## Ra2VBr6 in P21/c, #14
r²SCAN+U+rVV10 results
electric field gradient (EFG) V_zz at radium nuclei: 7.09 ×10²¹ V/m²
η of the EFG at Ra: 0.74
electric field gradient (EFG) V_zz at vanadium nuclei: 1.01 ×10²¹ V/m²
η of the EFG at V: 0.78
magnitude of the V quadrupole coupling constant: 1.27 MHz
max. NQR freq. (V): 0.254 MHz

## Cs3K2AgBi2 in R-3m, #166
r²SCAN+rVV10 results
electric field gradient (EFG) V_zz at bismuth nuclei: 22.6 ×10²¹ V/m²
η of the EFG at Bi: 0.00
magnitude of the Bi quadrupole coupling constant: 230 MHz
max. NQR freq. (Bi): 38.4 MHz

## Ca2Ag6Al3 in R-3c, #167
r2SCAN meta-GGA results
electric field gradient (EFG) V_zz at aluminum nuclei: -1.35 ×10²¹ V/m²
η of the EFG at Al: 0.49
magnitude of the Al quadrupole coupling constant: 4.79 MHz
max. NQR freq. (Al): 1.38 MHz

## YIrSn in P-62m, #189
r2SCAN meta-GGA results
electric field gradient (EFG) V_zz at yttrium nuclei: -2.72 ×10²¹ V/m²
η of the EFG at Y: 0.98
electric field gradient (EFG) V_zz at tin nuclei: -3.59 ×10²¹ V/m²
η of the EFG at Sn: 0.72

## NiGeSe3 in C2/m, #12
r²SCAN+rVV10 results
electric field gradient (EFG) V_zz at nickel nuclei: -11.4 ×10²¹ V/m²
η of the EFG at Ni: 0.07
magnitude of the Ni quadrupole coupling constant: 44.8 MHz
max. NQR freq. (Ni): 22.4 MHz
electric field gradient (EFG) V_zz at germanium nuclei: 0.20 ×10²¹ V/m²
η of the EFG at Ge: 0.25

## Bi3AsTe2 in C2/c, #15
r²SCAN+rVV10 results
electric field gradient (EFG) V_zz at arsenic nuclei: 5.01 ×10²¹ V/m²
η of the EFG at As: 0.03
magnitude of the As quadrupole coupling constant: 37.7 MHz
max. NQR freq. (As): 18.8 MHz

## Ca2NiTe4O10Cl2 in P-1, #2
r²SCAN+U results
electric field gradient (EFG) V_zz at calcium nuclei: 2.85 ×10²¹ V/m²
η of the EFG at Ca: 0.74
magnitude of the Ca quadrupole coupling constant: 2.81 MHz
max. NQR freq. (Ca): 0.567 MHz
electric field gradient (EFG) V_zz at nickel nuclei: 6.58 ×10²¹ V/m²
η of the EFG at Ni: 0.73

## Sc2Co2Ni15 in R-3m, #166
r2SCAN meta-GGA results
electric field gradient (EFG) V_zz at scandium nuclei: 1.80 ×10²¹ V/m²
η of the EFG at Sc: 0.00
magnitude of the Sc quadrupole coupling constant: 9.59 MHz
max. NQR freq. (Sc): 2.06 MHz
electric field gradient (EFG) V_zz at cobalt nuclei: 0.63 ×10²¹ V/m²
η of the EFG at Co: 0.00